| Formula | Case | Method | Remark | Fermi contact term for ⁶⁹Ga [MHz] | b(⁶⁹Ga) (axial hf term, A∥ = a + 2b) [MHz] |
|---|---|---|---|---|---|
| GaN | N interstitial, charge +1, spin 1, about Cs symmetry, nucleus: Ga with 4 N at 1.96 Å, 2.91 Å from the atom with the most spin | DD-PBE0 on HSE06 geometries | the isotropic part lacks core polarization | -8.55 | 0.66 |
| beta-Ga2O3 | C replacing O neighboring N replacing O, charge 0, spin 1/2, on the O site with 3 Ga at a mean 1.87 Å and the O site with 3 Ga at a mean 1.87 Å, about Cs symmetry, nucleus: Ga with 3 O at 1.83 to 1.86 Å and 1 C at 2.05 Å, 2.05 Å from the atom with the most spin, mean of 2 alike | r2SCAN on HSE06 geometries | this charge is never the stable one; the isotropic part lacks core polarization; in a test radical the isotropic part was over 25% off the all-electron value | 394 | 34.2 |